{"formula": "bare tetragonal SrTiO3(001), TiO2-ended", "case": "ordered monolayer of the amine C4H11N (R-NH2 → RNH2*, R = butyl), molecular coverage 3.3 nm⁻², 1 per periodic cell", "xc": "rev-vdW-DF2", "remark": "this kind of calculation missed its lab check; such changes were mostly too negative", "change in work function on coating (the step in the vacuum level, with no band bending) [eV]": -2.11}
{"formula": "clean Ag(111)", "case": "ordered monolayer of the alkyne C20H38 (R-C≡CH → RCC* + ½ H2, R = octadecyl), molecular coverage 3.97 nm⁻², 2 per periodic cell", "xc": "r2SCAN+rVV10 on rev-vdW-DF2 geometries", "remark": "this kind of calculation missed its lab check; such changes were mostly too negative", "change in work function on coating [eV]": -1.35}